Simulation summary

At the r²SCAN+rVV10 level, the (131) surface of HfGaGe in Cmcm shows a vacuum work function of 4.11 eV.
At the DFT (r2SCAN) level, a hexagonal ZnZr5Sb3(10-10) slab in P63/mcm shows a vacuum work function of 4.12 eV.
According to DFT (r2SCAN), an orthorhombic Sn2Rh2Ti(010) slab in Pmmn has a vacuum work function of 4.58 eV.
At the DFT (r2SCAN) level, an orthorhombic Zn3Pt4Ca2(150) slab in Cmce shows a vacuum work function of 3.76 eV.